First-principles data

## V2Mn3CoSn2 in R3m
HSE12s results
remark: doubtful
theoretical lowest direct bandgap: 1.172 eV

## Cr3NbHf2N6 in P3m1
PET-OMat-S (machine-learned potential) results
bulk modulus: 211 GPa

## Rb2TaNbO6 in Imm2, +2.25% shear strain between [010] and [100]
GGA-PBEsol results
strain-induced change in total energy: 2.156 meV per atom
stress in shear: 2.313 GPa

## Rh4Cu3Ag2 in Imm2
mBEEF results
DOS near EF (about ±0.2 eV): 1.071 states/eV per atom

## Bi₂AlSe₄ in R-3m, #166
rVV10 results
formation enthalpy: -0.37 eV atom⁻¹

## MoBaAsO₆ in P312, #149
r²SCAN results
unit-cell parameter a: 5.165 Å
lattice parameter c: 5.665 Å
mass density: 5.129 g/cm³
nearest-neighbor distance averaged over all atoms: 1.961 Å

## IrAg₂BaF₈ in P2/m, #10
GGA-PBEsol results
magnetic moment: 0.08 μB/atom

## InRu₄Mg₅ in P4/mmm, #123
PET-OMat-S (machine-learned potential) results
Hill shear modulus: 34.70 GPa
Young's modulus (Voigt–Reuss–Hill average): 89.57 GPa
elastic stiffness c11: 105.4 GPa
elastic stiffness c12: 81.25 GPa
elastic stiffness c13: 57.02 GPa
elastic stiffness c33: 72.38 GPa

## Al₂In₃PSb₄ in C2, #5, (001) in-plane biaxial strain of +3%, no out-of-plane cell relaxation
r²SCAN results
CBM effective mass: 0.04 m0

## Nb₁₀Ge₇ in P-31m, #162
GGA-PBEsol results
DOS near EF (about ±0.4 eV): 0.529 states/eV per atom
Hill shear modulus: 100.3 GPa
Young's modulus (Voigt–Reuss–Hill average): 255.9 GPa
elastic stiffness c11: 346.2 GPa
elastic stiffness c12: 123.4 GPa
elastic stiffness c13: 108.8 GPa

## VRu2Ga in P4/mmm
MS0 results
V/N: 13.3 Å³/atom

## CuP₂VS₆ in P2/c, #13
LDA results
remark: not the ground state
DOS near EF (about ±0.4 eV): 0.514 states/eV per atom
degree of spin polarisation around EF: 17.60 %
largest single-site spin moment (m_max): 1.256 Bohr magnetons

## TaMo3Ni2Co2 in Fmm2
HSE12s results
V/N: 12.9 Å³/atom

## Mn₂CdMgTe₄ in R3m, #160
MACE-MPA-0 (machine-learned potential) results
remark: not the ground state; without LO-TO splitting
highest phonon wavenumber at q = 0 (without LO–TO splitting): 244 cm-1

## In₃ScSe₄Te₂ in Cm, #8
LDA results
remark: doubtful: it includes the strain energy of another functional's geometry
formation enthalpy: -0.69 eV atom⁻¹

## scheelite-type LuLiF₄, I41/a before relaxation
SevenNet-0+D3(BJ) (machine-learned potential) results
formation enthalpy: -3.81 eV atom⁻¹

## RhCoRu2Ni2 in Cm, at 4 GPa
MS-PBEl results
DOS near EF (about ±0.4 eV): 1.182 states/eV per atom
degree of spin polarisation around EF: -3.31 %
largest single-site spin moment (m_max): 1.709 Bohr magnetons

## Sn2HgZn2Te5 in R3m
AK13 results
CBM effective mass: 0.82 m0

## FeLiCs₂C₆N₆ in Fm-3m, #225
HSE12 results
largest single-site spin moment (m_max): 1.033 Bohr magnetons

## C4H3N3 in Pc, +4.5% uniaxial strain along [001], other dimensions held
N12 results
remark: doubtful
hole effective mass mh* harmonically averaged over directions: 7.052 m0

## AuNaO₂ in C2/m, #12
MACE-MPA-0 (machine-learned potential) results
V/N: 14.3 Å³/atom

## Ni2CuAl in P4/mmm
GGA-PBEsol results
remark: without LO-TO splitting
highest phonon wavenumber at q = 0 (without LO–TO splitting): 331 cm-1

## Al₃BP₄ in Amm2, #38
SCAN results
theoretical band gap: 1.26 eV

## SnGaRh₂Y in P4/nmm, #129
GGA-PBEsol results
DOS near EF (about ±0.2 eV): 0.710 states/eV per atom

## LiBaBiICl5 in P1
r²SCAN results
remark: doubtful
hole effective mass mh* harmonically averaged over directions: 2.108 m0

## C₆H₈Al₂O₄ in P-1, #2, uniaxially strained by -1% along [001]
HSE06+D3(BJ) results
theoretical lowest direct bandgap: 4.421 eV

## Bi₂Hf₆As in P-62m, #189
r²SCAN results
theoretical band gap: 0.00 eV

## PdCoFe₂ in I4/mmm, #139
vdW-DF2 results
DOS near EF (about ±0.2 eV): 1.070 states/eV per atom
⟨vF⟩: 2.844 10⁵ m/s
degree of spin polarisation around EF: -71.87 %
largest single-site spin moment (m_max): 2.767 Bohr magnetons

## VAu3 in I4/mmm
HSE results
remark: not the ground state
magnetic moment: 0.67 μB/atom

## TlBa₂PCl₂ in P-6m2, #187, under biaxial strain of +4.5% in the (0001) plane
GGA-PBEsol results
strain-induced change in total energy: 22.91 meV per atom
average in-plane stress (tensile positive): 2.439 GPa

## V₄C₃O in R-3m, #166
MACE-MPA-0 (machine-learned potential) results
remark: without LO-TO splitting
highest phonon wavenumber at q = 0 (without LO–TO splitting): 609 cm-1

## NbFeSr₂O₆ in C2/m, #12
GGA-PBEsol results
remark: not the ground state
magnetic moment: 0.49 μB/atom